Simulation summary

| compound | space group | system | theory | remark | result | measured |
|---|---|---|---|---|---|---|
| Mg₂GeO₄ (magnesium orthogermanate) | P4₁22 | - | HSE | - | net moment 0.00 μB per atom | - |
| K₂ThI₆ | P3̄1m | - | r2SCAN+rVV10 | - | volume 47.9 Å³ per atom | - |
| Ge(NH₂)₂ | Cmc2₁ | - | r2SCAN+rVV10 | - | volume 9.4 Å³ per atom | - |
| ilmenite silver antimonate | - | - | HSE | - | net moment 0.00 μB per atom | - |
| Li₂Hg₂GeTe₅ | C2 | - | r2SCAN with spin-orbit coupling | - | spin splitting at the conduction edge in r2SCAN 4 meV; Rashba coefficient of the conduction edge in r2SCAN 0.32 eV Å; share of the conduction edge's spins on one axis in r2SCAN 61 %; overall share of the conduction edge's spins on one axis in r2SCAN 61 %; valley splitting of the valence edge in r2SCAN 0.000 meV | - |
| CuSe₃Cl | C2/m | - | r2SCAN+rVV10 | - | energy of formation -0.21 eV per atom | - |
| Sr₃Pt | I4/mcm | wavelength: 633, thickness: 10 | GGA-PBE | - | chroma C* 9; share of sunlight that a flat surface absorbs 48 %; share of daylight that a film 10 nm thick passes 43 %; width of the hyperbolic range of photon energy 0.00 eV | - |
| SrTaN₂ | P6₃/mmc | - | r²SCAN | the magnetic order is undecided | net moment 0.14 μB per atom | - |
| CoGaO₃ | R3̄ | - | r2SCAN+U | - | density 6.45 g/cm³; energy above competing phases 48 meV/atom | - |
| KI₂Cl | P2/m | - | r2SCAN+rVV10 | - | static permittivity 18.8 | - |
| Ag2Cd5In4Se12 | I222 | - | r2SCAN+rVV10 | - | mean electron mass 0.11 electron masses | - |
| YNiAlSi | Cmcm | - | r²SCAN | - | net moment 0.00 μB per atom | - |
| MnFeIr4 | P4/mmm | double counting: fixed, kelvin: 600 | PBEsol+DMFT at 600 K with a fixed double counting | - | magnetic ions' share of the states at the poorer edge of the gap by DMFT, taken as 0 if there is no gap or a wide band sets it 0.0 % | - |
| LaBi3O4S2 | Pc | - | HSE | - | calculated band gap 2.58 eV | - |
| RbSbF₄ | P2₁/m | - | HSE | - | calculated least direct gap 5.71 eV; density 3.73 g/cm³ | - |
| EuNbN2 | R-3m | - | PBEsol, at 300 K with vibrations | - | volume at 300 K with vibrations by PBEsol 12.53 Å³ per atom | - |
| KPb2SbTe4 | C2/m | - | r2SCAN+rVV10 | - | energy of formation -0.54 eV per atom | - |
| Na₂CdTiS₄ | I4̄ | - | DD-r2SCANH with spin-orbit coupling | - | excess of the least direct gap over the band gap by DD-r2SCANH 0.42 eV | - |
| Li₂AgPb | Fm3̄m | - | GGA-PBEsol | - | logarithmic mean energy of the phonons that couple 6.4 meV; London penetration depth without defects 36 nm; coherence length without defects 435 nm; spread of the superconducting gap over the Fermi surface 45 %; product of λ and the phonons' mean square energy 161 meV² | - |
| Cs₅AuBi₂ | R3̄m | - | r2SCAN+rVV10 | - | net moment 0.00 μB per atom | - |
| ZnBr₃Cl | Pmma | - | r2SCAN, of the electrons alone, at long wavelengths | - | birefringence 0.481; refractive index 1.946 | - |
| ThCo₂Ir₃ | P6/mmm | - | r2SCAN, from the Fermi surface | - | mean plasma frequency 3.01 eV | - |
| NaGaO₂ (sodium gallate) | Pna2₁ | - | HSE | - | calculated least direct gap 4.65 eV; density 3.91 g/cm³; energy above competing phases -136 meV/atom | density 3.91 g/cm³ (β-NaFeO2 type) |
| PbO (lead monoxide) | P6₃/mmc | - | HSE06 with spin-orbit coupling | - | band gap by HSE06 with spin-orbit coupling 0.00 eV; inversion energy by HSE06 (negative if inverted) -0.43 eV; topological band gap by HSE06 0.00 eV | - |